compound & symmetry & case & method & remark & ⁶⁹Ga A-tensor eigenvalue of least magnitude [MHz] & intermediate-magnitude principal value of the ⁶⁹Ga hyperfine tensor [MHz] & ⁶⁹Ga A-tensor eigenvalue of largest magnitude [MHz] \\
\hline
gallium nitride & - & Mn-S pair (Mn$_{Ga}$–S$_{N}$), charge +1, spin 2, about Cs symmetry, nucleus: Ga with 4 N at 1.93 to 1.96 Å, 3.28 Å from the atom with the most spin, mean of 2 alike & HSE06 & the isotropic part lacks core polarization & 15.7 & 16.3 & 19.3 \\
beta-gallium oxide & C2/m, monoclinic & Ti substitutional on Ga (Ti$_{Ga}$), charge 0, spin 1/2, on the Ga site with 6 O at a mean 2.00 Å, about Cs symmetry, nucleus: Ga with 6 O at 1.93 to 2.07 Å, 3.07 Å from the atom with the most spin, mean of 2 alike & HSE06 & the isotropic part lacks core polarization & 122 & 123 & 127 \\